Simulation summary

DFT-r2SCAN predicts that Sc<sub>2</sub>NiS in Cmcm, no. 63 has a ρλ product along the least favorable axis of 54.7 ×10⁻¹⁶ Ω m².
DFT-r2SCAN gives AcNiGa2 in Cmmm a ρλ product along the least favorable axis of 45.7 ×10⁻¹⁶ Ω m².